[HISS] 4H-carborundum, sulfur–carbon complex (S_{C}–C_{i}), at the h site of C, total magnetic moment 1 μ_B for q = +1 and 0 μ_B for q = 0, metastable configuration for q = +1 (remark: it has rearranged away from the named sites): generalized coordinate change ΔQ, charge states +1/0 = 4.47 amu^½ Å, largest atomic displacement between the +1 and 0 charge states = 0.65 angstrom
[DD-r²SCAN] elemental silicon, tin–nickel complex (Sn_{Si}–Ni_{i}), spin magnetic moments of 1 and 0 μB in charge states +1 and 0, respectively (remark: the pair isn't bound at some charges): generalized coordinate change ΔQ, charge states +1/0 = 1.71 amu^½ Å, largest atomic displacement between the +1 and 0 charge states = 0.19 angstrom
[DD-r²SCAN] ferroelectric orthorhombic hafnium(IV) oxide, substitutional silicon impurity at the hafnium site (SiHf), spin magnetic moments of 1 and 0 μB in charge states -1 and -2, respectively: generalized coordinate change ΔQ, charge states -1/-2 = 2.53 amu^½ Å, largest atomic displacement between the -1 and -2 charge states = 0.17 angstrom